{"compound": "calcium carbide Ca2C3", "space_group": "#12", "method": "r2SCAN", "formation energy [eV/atom]": -0.35}
{"compound": "PbSc2GeO6", "space_group": "#146", "method": "PBEsol", "formation energy [eV/atom]": -2.47}
{"compound": "Cd4BiTeSBr", "space_group": "I-4m2", "method": "MACE-MPA-0 (machine-learned potential)", "formation energy [eV/atom]": -0.31}
{"compound": "ZrIn2Al intermetallic", "space_group": "#119", "method": "AM05", "formation energy [eV/atom]": -0.30}
{"compound": "SrPbWMoO8", "space_group": "#82", "method": "r2SCAN", "formation energy [eV/atom]": -2.43}
{"compound": "CaZnSi2N4", "space_group": "I-4", "method": "MS1", "formation energy [eV/atom]": -0.93}
{"compound": "Cd3Hg5S6Se2", "space_group": "#156", "method": "r²SCAN+D3(BJ)", "remark": "doubtful: it includes the strain energy of another functional's geometry", "formation energy [eV/atom]": -0.48}
{"compound": "MgBiS2Br", "space_group": "C2/m", "method": "LDA", "formation energy [eV/atom]": -1.08}